Relaxed structures from a DFT study of Mg on Si's site next to Si on C's site in SiC (P63mc); 4H polytype, on the hexagonal site of Si and the quasi-cubic site of C

They can include metastable forms, forms that only their symmetry keeps from distorting, and reference structures, such as a clean host or a free molecule. Many lattices were held, and may come from another functional. Learned potentials proposed many of the starting structures, and made any amorphous part.

A supercell with the defect (79 C, 1 Mg and 80 Si atoms, charge +1, net moment 1 μB), relaxed in HSE06:
160
Lattice="-6.1558 10.6622 0 7.6948 -2.6655 -10.0772 -12.3116 -5.3311 0" pbc="T T T"
Si -3.075 -0.005 -10.071
Si -4.614 2.666 -10.072
Si -1.533 2.679 -10.072
Si 1.537 2.689 -10.073
Si 0.002 5.376 -10.07
C -6.194 -5.393 -8.253
C -3.042 -5.4 -8.245
C -4.617 -2.708 -8.193
C 1.543 -2.66 -8.195
C 4.586 -2.658 -8.197
C -7.763 -2.624 -8.225
C -1.477 -2.645 -8.222
C -6.155 -0.011 -8.186
C -3.078 -0.009 -8.185
C 0.003 0.013 -8.189
C 3.065 0.01 -8.192
C -9.26 0.064 -8.179
C -7.657 2.667 -8.187
C -4.605 2.664 -8.185
C -1.534 2.683 -8.185
C 1.528 2.696 -8.184
C -6.139 5.332 -8.184
C -3.075 5.337 -8.188
C 0.014 5.391 -8.177
Si -10.763 3.577 -8.065
Si 0.031 -3.562 -7.558
Si -6.273 -3.504 -7.644
Si -2.962 -3.516 -7.645
Si -7.711 -0.852 -7.552
Si -4.618 -0.904 -7.561
Si -1.528 -0.872 -7.563
Si 1.534 -0.885 -7.563
Si 4.598 -0.894 -7.562
Si -6.131 1.767 -7.553
Si -3.072 1.778 -7.559
Si -0.003 1.791 -7.561
Si 3.041 1.78 -7.563
Si -7.674 4.433 -7.552
Si -4.607 4.439 -7.554
Si -1.538 4.463 -7.553
Si -3.092 7.106 -7.557
Si -9.165 1.818 -7.457
Si 1.531 4.475 -7.545
Si -0.074 7.14 -7.462
Mg -4.621 -4.938 -6.873
C -7.705 -6.243 -5.66
C -9.235 -3.564 -5.674
C -6.145 -3.617 -5.704
C -3.089 -3.615 -5.701
C -10.775 -0.885 -5.657
C -7.692 -0.912 -5.664
C -4.624 -0.912 -5.675
C -1.548 -0.909 -5.675
C 1.533 -0.893 -5.672
C -6.149 1.761 -5.66
C -3.08 1.767 -5.669
C -0.004 1.774 -5.672
C -4.614 4.435 -5.66
C -1.543 4.444 -5.664
C -6.158 7.098 -5.665
C -3.089 7.104 -5.661
C -12.333 1.759 -5.599
C -9.211 1.752 -5.596
C -7.68 4.42 -5.648
C -10.771 4.372 -5.441
Si -7.692 -2.695 -5.051
Si -3.086 -0.013 -5.058
Si -0.006 -0.006 -5.057
Si 3.075 -0.012 -5.051
Si -1.542 2.667 -5.056
Si 1.537 2.666 -5.053
Si -4.617 -2.674 -5.044
Si -1.542 -2.686 -5.049
Si -9.227 -0.025 -5.015
Si -6.154 -0.014 -5.04
Si -10.77 2.629 -4.968
Si -7.673 2.652 -5.01
Si -4.613 2.659 -5.04
Si -6.147 5.324 -5.031
Si -3.081 5.331 -5.037
Si -0.007 5.314 -5.016
Si -4.623 7.999 -5.039
Si -1.559 7.985 -5.012
Si -6.192 -5.411 -4.942
Si -9.195 5.256 -4.94
C -9.224 -5.339 -3.173
C -10.768 -2.659 -3.175
C -7.685 -2.682 -3.163
C -4.618 -2.684 -3.161
C -6.155 -0.01 -3.155
C -3.095 -0.012 -3.182
C -0.006 0.009 -3.175
C -4.62 2.665 -3.153
C -1.547 2.676 -3.177
C -7.7 7.994 -3.157
C -12.312 -0.011 -3.134
C -9.227 -0.012 -3.135
C -10.77 2.631 -3.089
C -13.856 2.663 -3.129
C -7.686 2.665 -3.129
C -12.328 5.323 -3.089
C -9.21 5.33 -3.085
C -6.153 5.336 -3.142
C -3.083 5.34 -3.149
C -4.623 8.008 -3.149
Si -10.753 -4.437 -2.579
Si -1.567 0.897 -2.583
Si -7.705 -4.446 -2.5
Si -12.313 -1.789 -2.534
Si -9.223 -1.787 -2.532
Si -6.154 -1.785 -2.525
Si -3.081 -1.778 -2.531
Si -13.851 0.884 -2.516
Si -10.77 0.865 -2.494
Si -7.686 0.885 -2.52
Si -4.619 0.888 -2.53
Si -12.31 3.535 -2.487
Si -9.229 3.539 -2.486
Si -15.393 3.558 -2.517
Si -6.149 3.561 -2.511
Si -3.084 3.561 -2.535
Si -10.771 6.212 -2.5
Si -7.679 6.231 -2.49
Si -4.621 6.235 -2.521
Si -6.162 8.904 -2.532
C -10.72 -4.418 -0.719
C -1.595 0.919 -0.723
C -12.31 -1.791 -0.639
C -9.215 -1.772 -0.64
C -6.152 -1.776 -0.629
C -13.849 0.888 -0.619
C -10.768 0.875 -0.604
C -7.682 0.9 -0.63
C -4.622 0.898 -0.632
C -12.31 3.55 -0.601
C -15.386 3.564 -0.62
C -9.229 3.559 -0.6
C -6.154 3.575 -0.617
C -3.093 3.578 -0.642
C -13.847 6.223 -0.61
C -10.77 6.224 -0.612
C -7.686 6.254 -0.6
C -4.631 6.261 -0.625
C -9.239 8.894 -0.633
C -6.162 8.946 -0.615
Si -0.004 0.126 -0.151
Si -1.561 2.665 -0.05
Si -10.754 -2.674 -0.044
Si -7.688 -2.665 0.001
Si -12.313 -0.02 -0.02
Si -9.21 0.002 -0.034
Si -6.152 0.002 -0.009
Si -3.085 0.008 -0.024
Si -16.94 2.713 0
Si -13.853 2.665 0.001
Si -7.688 2.675 0.001
Si -4.621 2.675 -0.008
Si -15.387 5.337 -0.011
Si -3.102 5.354 -0.041
Si -10.772 8.001 -0.001
